Compound & Symmetry & System & Method & Remark & Result \\
\hline
rock-salt CTa & - & - & LAK & not checked against measurements & ρ₀ × λ, isotropic constant electron mean free path 6.97 ×10⁻¹⁶ Ω m² \\
Ti2Rh & I4/mmm & - & HSE & not checked against measurements & ρ₀λ product along a (constant mean free path approximation) 13.1 ×10⁻¹⁶ Ω m²; ρ₀λ product along c (constant mean free path approximation) 25.0 ×10⁻¹⁶ Ω m²; direction-averaged ρ₀λ product (constant mean free path approximation) 15.6 ×10⁻¹⁶ Ω m² \\
cubic H2Lu & - & r2SCAN-relaxed structure & GGA-PBEsol & - & ρ₀ × λ, isotropic constant electron mean free path 13.9 ×10⁻¹⁶ Ω m² \\
Sr-Cd compound SrCd2 & No. 74 & crystal structure from r²SCAN, cell edges a, b, c in order of increasing length & LAK & - & ρ₀λ product along a (constant mean free path approximation) 19.4 ×10⁻¹⁶ Ω m²; ρ₀λ product along b (constant mean free path approximation) 21.0 ×10⁻¹⁶ Ω m²; ρ₀λ product along c (constant mean free path approximation) 20.6 ×10⁻¹⁶ Ω m²; ratio λ/⟨σ⟩ of mean free path to direction-averaged conductivity (constant λ) 20.3 ×10⁻¹⁶ Ω m² \\
LiPt2 & Fd-3m & r2SCAN structure & HSE & - & ρ₀ × λ, isotropic constant electron mean free path 12.6 ×10⁻¹⁶ Ω m² \\
nickel germanide Ni5Ge3 & No. 15 & r2SCAN-relaxed structure, c < b < a & r²SCAN & - & ratio λ/⟨σ⟩ of mean free path to direction-averaged conductivity (constant λ) 13.9 ×10⁻¹⁶ Ω m² \\
NaCu4S4 & P-3m1 & r2SCAN structure & r²SCAN & - & ρ₀λ product along a (constant mean free path approximation) 18.7 ×10⁻¹⁶ Ω m²; ρ₀λ product along c (constant mean free path approximation) 3650 ×10⁻¹⁶ Ω m²; ratio λ/⟨σ⟩ of mean free path to direction-averaged conductivity (constant λ) 27.9 ×10⁻¹⁶ Ω m² \\
Al-Mo compound Al5Mo & No. 167 & - & LAK & not checked against measurements & ρ₀λ product along a (constant mean free path approximation) 22.4 ×10⁻¹⁶ Ω m²; ρ₀λ product along c (constant mean free path approximation) 20.0 ×10⁻¹⁶ Ω m²; direction-averaged ρ₀λ product (constant mean free path approximation) 21.5 ×10⁻¹⁶ Ω m² \\